Calculated properties

Task: estimate the PET-MAD-S 1.6 (machine-learned potential) result for N_C in Si2GeC in P63mc, no. 186 (1/8 substitution).
Answer: energy of substitution 0.32 eV

Q: What does PBEsol give for Zn_Mg in SnPtMgLi in F-43m, no. 216 (1/8 substitution)?
A: The energy of substitution is 0.64 eV.

Task: estimate the PET-OMat-S (machine-learned potential) result for Mo_Ti in AlNbTiC in P-3m1, no. 164 (1/8 substitution).
Answer: energy of substitution 0.65 eV

Task: estimate the PBE result for Al substituting for Sn in SnSi4C5 in P3m1 (1 in 4) (remark: doubtful).
Answer: energy of substitution -2.32 eV

Task: estimate the PBE result for Cl_O (next to 1 Si and 2 Sn) in Sn3SiO8 in Cmmm, no. 65 (1/16 substitution).
Answer: energy of substitution 3.61 eV

Q: What does WC give for Ge_P in Ga2NP in R3m, no. 160 (1/7 substitution) (remark: doubtful: it includes the strain energy of another functional's geometry)?
A: The energy of substitution is 1.56 eV.

Task: estimate the rev-vdW-DF2 result for Al substituting for Zn in Cd2ZnS3 in P3m1 (1 in 4) (remark: doubtful: it includes the strain energy of another functional's geometry).
Answer: energy of substitution 0.21 eV

Q: What does PBE give for Se_Cl in a sheet of ZrNCl (zirconium nitride chloride) (1/8 substitution) (remark: doubtful: it includes the strain energy of another functional's geometry)?
A: The energy of substitution is 2.76 eV.